{"formula": "the first transition state in the aqueous cleavage of the Ti-N bond of Ti(OH)3-NHTi(OH)3 (a cluster model of the oxidised surface of a nitride of Ti) by oxalic acid", "case": "3 further explicit waters, etchant at 1 mol/L, a path on which the metal first binds the new group; at this point: Ti-O forms", "xc": "B3LYP-D4/C-PCM", "Ti-N distance (bond to the leaving group) [Å]": 2.138, "magnitude of the imaginary frequency [cm-1]": 91, "Ti-O distance (forming bond) [Å]": 2.894, "angle between the forming bond and the bond to the leaving group [degrees]": 84}
{"formula": "gas-phase ligand exchange Ti(N(CH3)2)2Cl2 + AlCl3 → Ti(N(CH3)2)Cl3 + Al(N(CH3)2)Cl2", "xc": "ωB97X-D3(BJ)", "Ti-N distance (reacting bond in the first reactant) [Å]": 1.84, "Ti-N Mayer bond order (reacting bond in the first reactant)": 1.15, "Hirshfeld charge on the Ti in the first reactant [e]": 0.45, "Al-Cl distance (reacting bond in the second reactant) [Å]": 2.07, "Al-Cl Mayer bond order (reacting bond in the second reactant)": 1.27, "Hirshfeld charge on the Al in the second reactant [e]": 0.54}
{"formula": "the third transition state in the aqueous cleavage of the Ti-N bond of Ti(OH)3-NHTi(OH)3 (a cluster model of the oxidised surface of a nitride of Ti) by H2SO4", "case": "3 further explicit waters, etchant at 1 mol/L, its parts already together, a path on which the metal first binds the new group; at this point: Ti-N breaks", "xc": "B3LYP-D4/C-PCM", "Ti-N distance (bond to the leaving group) [Å]": 3.024, "magnitude of the imaginary frequency [cm-1]": 78}